α-cristobalite SiO2(101) with single silanols (one OH per surface Si) at 4.9 per nm², reaction O-Mn(iPr-amd)* + H2O → O-Mn(OH)* + HiPr-amd (co-reactant's ligand exchange; following O-H* + Mn(iPr-amd)2 → O-Mn(iPr-amd)* + HiPr-amd; the grafted Mn is bonded to one O and one OH of the surface; iPr-amd = N,N'-diisopropylacetamidinato), in-plane supercell area 1.63 nm² by RPBE//r2SCAN+rVV10 (remark: not checked against measurements) => E_ads of the unreacted molecule (negative = bound) -0.34 eV, net reaction energy including product desorption, from separated reactants to separated products -0.18 eV, ΔE_rxn from the separated reactants to the separated products, at the most favourable site found -0.26 eV, E(adsorbed products) − E(separated reactants), before desorption -0.71 eV, energy required to desorb the gaseous product 0.52 eV
hydroxylated α-Al2O3(0001), with 15.3 bridging OH per nm², reaction O-H* + SiMeCl3 → O-SiMeCl2* + HCl (first ligand exchange), A_cell = 1.37 nm² by HSE06-D3(BJ)//r2SCAN+rVV10 (remark: not checked against measurements) => binding energy of the reactant to the surface (negative if bound) -0.63 eV, reaction energy after byproduct desorption, relative to the separated reactants -0.46 eV, energy of the separated products relative to the separated reactants for the best site identified -0.55 eV
β-Si3N4(0001) (NH2: 6.0/nm², NH: 6.0/nm²), reaction N-H* + SiH2Me2 → N-SiHMe2* + H2 (first ligand exchange), A_cell = 1.50 nm² by rev-vdW-DF2//r2SCAN+rVV10 (remark: not checked against measurements) => binding energy of the reactant to the surface (negative if bound) -0.33 eV, reaction energy after byproduct desorption, relative to the separated reactants -0.68 eV, energy of the separated products relative to the separated reactants for the best site identified -0.75 eV, energy of reaction with all products still adsorbed, relative to the isolated reactants -0.74 eV, ΔE_des (gaseous product) 0.07 eV
otherwise H-passivated Ge(001)-2×1 surface, reaction PCl3(g) → PCl2* + Cl* (dissociative adsorption) at the two atoms of one dimer (bare Ge and bare Ge), in-plane supercell area 2.56 nm² by HSE06-D3(BJ)//r2SCAN+rVV10 (remark: not checked against measurements) => E_ads of the unreacted molecule (negative = bound) -1.06 eV, reaction energy from separated reactants to product -2.54 eV
monoclinic HfO2(-111), bare, reaction Si2H6 → SiH3* + SiH3* (dissociative adsorption), A_cell = 1.31 nm² by HSE06-D3(BJ)//r2SCAN+rVV10 (remark: not checked against measurements) => binding energy of the reactant to the surface (negative if bound) -1.27 eV, reaction energy ΔE (separated reactants → product) -1.69 eV
F-terminated m-ZrO2(-111) (18.0 F nm⁻²), ligand transfer F* + AlCl(CH3)2 → Cl* + AlF(CH3)2, which hands Cl to a top Zr atom (originally bonded to 5 F and 3 O; already with 2 Cl in place of as many F), 1.33 nm² slab cell by rev-vdW-DF2//r2SCAN+rVV10 (remark: not checked against measurements; the starting surface has a lower form; the surface is metastable, as it has a lower form) => adsorption energy E_ads prior to reaction, with negative values for exothermic adsorption -1.17 eV, energy of the adsorbed products relative to the separated reactants, before desorption -0.79 eV
Si(110), with one H on each top Si atom, reaction Si-H* + Si2Cl6 → Si-Si(SiCl3)Cl2* + HCl (ligand exchange on a hydrogen-ended surface; SiCl3 = trichlorosilyl), 1.25 nm² cell by rev-vdW-DF2//r2SCAN+rVV10 (remark: not checked against measurements) => binding energy of the reactant to the surface (negative if bound) -0.43 eV, reaction energy after byproduct desorption, relative to the separated reactants 0.58 eV, energy of the separated products relative to the separated reactants for the best site identified 0.52 eV, energy of reaction with all products still adsorbed, relative to the isolated reactants 0.37 eV, ΔE_des (gaseous product) 0.21 eV
otherwise clean AlN(11-20), reaction H2O(g) + H* → OH* + H2(g) (exchange with a surface group; the molecule's H atom bonds to the surface group's H atom, and the rest of the molecule stays on the surface) at a surface Al atom, A_cell = 1.07 nm² by HSE06-D3(BJ)//r2SCAN+rVV10 (remark: not checked against measurements) => binding energy of the reactant to the surface (negative if bound) -2.06 eV, reaction energy after byproduct desorption, relative to the separated reactants -0.48 eV, energy of reaction with all products still adsorbed, relative to the isolated reactants -0.79 eV, ΔE_des (gaseous product) 0.31 eV
otherwise H-passivated 4H-SiC (11-20) surface, reaction SiH2(g) + CH3* → CH2(SiH3)* (insertion in a surface bond) at a surface Si atom, H* on a neighboring C, 1.07 nm² periodic cell by RPBE//r2SCAN+rVV10 (remark: not checked against measurements) => binding energy of the reactant to the surface (negative if bound) -0.04 eV, reaction energy ΔE (separated reactants → product) -2.10 eV